Calculated properties

Calculations on the reaction Al* + 3 F* + Hacac(g) → Al vacancy + AlF2(acac)(g) + HF(g) at a top Al atom (originally bonded to 6 F) on α-AlF3(01-12), six-coordinated site (in-plane supercell area: 1.92 nm2) with ωB97M-V//r2SCAN+rVV10 (remark: r2SCAN+rVV10 missed its lab check on which materials etch) yield an overall reaction energy per atom removed of 4.31 eV.
Calculations on the reaction Hf* + 4 F* + 3 HNMe2(g) → Hf vacancy + HfF(NMe2)3(g) + 3 HF(g) at a top Hf atom (originally bonded to 6 F) on non-crystalline HfF4 (in-plane supercell area: 1.39 nm2) with RPBE//r2SCAN+rVV10 (remark: r2SCAN+rVV10 missed its lab check on which materials etch; one site of one small amorphous model) yield an overall reaction energy per atom removed of 4.47 eV.
With r2SCAN+rVV10, we obtain for the etch reaction GaF3(s) + 3 Hdmae(g) → Ga(dmae)3(g) + 3 HF(g) (dmae = 2-dimethylaminoethoxide) of bulk GaF3 (R-3c) an overall reaction energy per atom removed of 2.14 eV.
With rev-vdW-DF2//r2SCAN+rVV10, we obtain for the reaction Sn* + 4 F* + 2 NH3(g) → Sn vacancy + SnF2(NH2)2(g) + 2 HF(g) at a top Sn atom (originally bonded to 6 F) on SnF4(001) (in-plane supercell area: 1.65 nm2) (remark: r2SCAN+rVV10 missed its lab check on which materials etch) an overall reaction energy per atom removed of 3.97 eV.
With HSE06-D3(BJ)//r2SCAN+rVV10, we obtain for the reaction Cu* + 2 Cl* + 2 iPrOH(g) → Cu vacancy + Cu(OiPr)2(g) + 2 HCl(g) at a top Cu atom (originally bonded to 4 Cl) on CuCl2(001) (in-plane supercell area: 1.67 nm2) (remark: r2SCAN+rVV10 missed its lab check on which materials etch; a lower magnetic state may exist; its electronic state is in doubt) an overall reaction energy per atom removed of 5.20 eV.
Calculations on the etch reaction CrF3(s) + CH4(g) → CrF2(CH3)(g) + HF(g) of bulk CrF3 (R-3c) with r2SCAN+rVV10 yield an overall reaction energy per atom removed of 5.20 eV.
Calculations on the reaction La* + 3 Cl* + en(g) → La vacancy + LaCl3(en)(g) (en = ethylenediamine) at a top La atom (originally bonded to 8 Cl) on LaCl3(10-10) (in-plane supercell area: 1.96 nm2) with RPBE//r2SCAN+rVV10 (remark: not checked against measurements) yield an overall reaction energy per atom removed of 0.70 eV.
With r2SCAN+rVV10, we obtain for the reaction In* + 3 F* + N2H4(g) → In vacancy + InF3(N2H4)(g) at a top In atom (originally bonded to 6 F) on InF3(01-12) (1.17 nm² cell) (remark: not checked against measurements) an overall reaction energy per atom removed of 3.45 eV.
Calculations on the reaction La* + 3 HCl(g) + NH3(g) → La vacancy holding 3 H + LaCl3(NH3)(g) at a top La atom (originally bonded to 6 O) on clean hexagonal La2O3(0001) surface (in-plane supercell area: 1.20 nm2) with RPBE//r2SCAN+rVV10 (remark: not checked against measurements; the last uptake includes an O atom's return to its site) yield an overall reaction energy per atom removed of -2.67 eV.
Calculations on the reaction Hf* + 4 F* + 4 Sn(acac)2(g) → Hf vacancy + Hf(acac)4(g) + 4 SnF(acac)(g) at a top Hf atom (originally bonded to 6 F; already out on the surface, 6.3 Å from its lattice site) on fluorinated m-HfO2(-111), F areal density 18.3 × 10¹⁴ cm⁻² (rebuilt surface geometry, in-plane cell area 1.31 nm²) with RPBE//r2SCAN+rVV10 (remark: r2SCAN+rVV10 missed its lab check on which materials etch; the surface has many rebuilt forms, and lower ones may exist; the surface is metastable, as it has a lower form) yield an overall reaction energy per atom removed of 0.53 eV.
With RPBE//r2SCAN+rVV10, we obtain for the reaction Al* + 3 F* + 2 iPrOH(g) → Al vacancy + AlF(OiPr)2(g) + 2 HF(g) at a top Al atom (originally bonded to 3 O and 3 F) on fluorinated alpha-Al2O3(0001), 15.3 F/nm² (in-plane supercell area: 1.37 nm2) (remark: r2SCAN+rVV10 missed its lab check on which materials etch) an overall reaction energy per atom removed of 3.58 eV.
Calculations on the reaction Zr* + 4 F* + CH3CN(g) → ZrF4(CH3CN)(g) at the added Zr atom (originally bonded to 6 F) on β-ZrF4(100) + 1 ZrF4 unit (in-plane supercell area: 1.54 nm2) with rev-vdW-DF2//r2SCAN+rVV10 (remark: not checked against measurements) yield an overall reaction energy per atom removed of 0.63 eV.
With RPBE//r2SCAN+rVV10, we obtain for the reaction Li* + F* + 2 NMe3(g) → Li vacancy + LiF(NMe3)2(g) at a top Li atom (originally bonded to 5 F) on LiF(100) (in-plane supercell area: 1.18 nm2) (remark: not checked against measurements) an overall reaction energy per atom removed of 2.06 eV.
Calculations on the reaction Pb* + 2 F* + CO(g) → Pb vacancy + PbF2(CO)(g) at a top Pb atom (originally bonded to 7 F) on β-PbF2 (111) facet (in-plane supercell area: 1.35 nm2) with ωB97M-V//r2SCAN+rVV10 (remark: not checked against measurements; the vacancy's form may be peculiar to r2SCAN+rVV10) yield an overall reaction energy per atom removed of 2.71 eV.
With HSE06-D3(BJ)//r2SCAN+rVV10, we obtain for the reaction Hf* + 4 F* + 2 Ga(NMe2)3(g) → Hf vacancy + HfF2(NMe2)2(g) + 2 GaF(NMe2)2(g) at a top Hf atom (originally bonded to 6 F) on non-crystalline HfOF2 (in-plane supercell area: 1.39 nm2) (remark: r2SCAN+rVV10 missed its lab check on which materials etch; one site of one small amorphous model) an overall reaction energy per atom removed of 3.32 eV.
Calculations on the reaction In* + 3 F* + Htfac(g) → In vacancy + InF2(tfac)(g) + HF(g) (tfac = trifluoroacetylacetonate) at a top In atom (originally bonded to 3 O and 3 F) on fluorinated bixbyite In2O3(111), F areal density 3.4 × 10¹⁴ cm⁻² (in-plane supercell area: 1.78 nm2) with HSE06-D3(BJ)//r2SCAN+rVV10 (remark: r2SCAN+rVV10 missed its lab check on which materials etch) yield an overall reaction energy per atom removed of 5.33 eV.
Calculations on the reaction Mg* + 2 HCl(g) + 2 NMe3(g) → Mg vacancy holding 2 H + MgCl2(NMe3)2(g) at a top Mg atom (originally bonded to 5 O) on bare MgO(100) (1.41 nm² cell) with r2SCAN+rVV10 (remark: not checked against measurements) yield an overall reaction energy per atom removed of -1.62 eV.
Calculations on the etch reaction AgCl(s) + CO(g) → AgCl(CO)(g) of AgCl bulk phase (Fm-3m) with ωB97M-V//r2SCAN+rVV10 (remark: only r2SCAN+rVV10 has a lab check's verdict) yield an overall reaction energy per atom removed of 1.38 eV.
Calculations on the reaction Y* + 3 F* + 2 Hhfac(g) → YF(hfac)2(g) + 2 HF(g) at the added Y atom (originally bonded to 6 F) on YF3(010) carrying one additional YF3 formula unit (in-plane supercell area: 1.66 nm2) with r2SCAN+rVV10 (remark: this method missed its lab check on which materials etch) yield an overall reaction energy per atom removed of 2.10 eV.
Calculations on the reaction Sn* + 4 F* + N2H4(g) → Sn vacancy + SnF4(N2H4)(g) at a top Sn atom (originally bonded to 5 O and 1 F) on fluorinated rutile SnO2(110), with 9.3 F per nm² (1.29 nm² cell) with RPBE//r2SCAN+rVV10 (remark: not checked against measurements; sensitive to the slab's thickness) yield an overall reaction energy per atom removed of 1.73 eV.
Calculations on the reaction Zr* + 4 F* + 4 iPrOH(g) → Zr vacancy + Zr(OiPr)4(g) + 4 HF(g) at a top Zr atom (originally bonded to 6 F) on β-ZrF4 (100) facet (in-plane supercell area: 1.54 nm2) with rev-vdW-DF2//r2SCAN+rVV10 (remark: r2SCAN+rVV10 missed its lab check on which materials etch) yield an overall reaction energy per atom removed of 4.28 eV.
Calculations on the etch reaction ZnF2(s) + CH3COOH(g) → ZnF(CH3COO)(g) + HF(g) of ZnF2 bulk phase (P42/mnm) with rev-vdW-DF2//r2SCAN+rVV10 (remark: only r2SCAN+rVV10 has a lab check's verdict) yield an overall reaction energy per atom removed of 2.04 eV.
With rev-vdW-DF2//r2SCAN+rVV10, we obtain for the reaction Sc* + 3 F* + 2 CH3COOH(g) → Sc vacancy + ScF(CH3COO)2(g) + 2 HF(g) at a top Sc atom (originally bonded to 5 F) on fivefold site of ScF3(100) (in-plane supercell area: 1.62 nm2) (remark: r2SCAN+rVV10 missed its lab check on which materials etch; includes a rearrangement of the surface; the vacancy's form may be peculiar to r2SCAN+rVV10) an overall reaction energy per atom removed of 4.56 eV.
Calculations on the reaction Ni* + 2 F* + 2 HI(g) → Ni vacancy + NiI2(g) + 2 HF(g) at a top Ni atom (originally bonded to 5 F) on NiF2(110) (in-plane supercell area: 1.20 nm2) with rev-vdW-DF2//r2SCAN+rVV10 (remark: r2SCAN+rVV10 missed its lab check on which materials etch; its electronic state is in doubt) yield an overall reaction energy per atom removed of 2.40 eV.